First-principles data

Compound	Space group	System	Functional	Remark	Formation energy [eV/atom]
Te3P4	R-3m	-	rev-vdW-DF2	-	0.2
SrZrNi2Sb2	R3m	-	r²SCAN	-	-0.8
Ba5BiPO2	Cm	-	PBEsol	-	-1.6
B3NAs2	P3m1	-	PET-OMat-S (machine-learned potential)	-	0.2
LaCu3Sb2	P-3m1	-	r²SCAN	-	-0.4
Ca4As2BrI	R-3m	-	r2SCAN+rVV10	-	-1.8
NbSb	P213	-	TM	-	-0.4
YSc3Sb3Te	Imma	-	r²SCAN	-	-1.2
FrKNaAuTe2	P3m1	-	BEEF-vdW	-	-0.8
Zr2Pd2InAs	I-42d	-	PET-OMAD-S (machine-learned potential)	-	-0.7
AgZnAlSe3	Cm	Cm order with 57% unlike pairs	r²SCAN	-	-0.7
Sm2Cu2In	Cmmm	-	PBEsol	-	-0.3
Au2CuSn	R3m	-	SevenNet-0 (machine-learned potential)	-	-0.1
Ir12Co2Ru	I4/m	-	PET-OMat-S (machine-learned potential)	-	0.0
PtSeS	Pm	ordered Pm structure with 50% unlike-atom pairs	PET-MAD-S 1.6 (machine-learned potential)	doubtful: it includes the strain energy of another functional's geometry	-0.5
CuSiP2	I-42d	-	PET-OMAD-S (machine-learned potential)	-	-0.1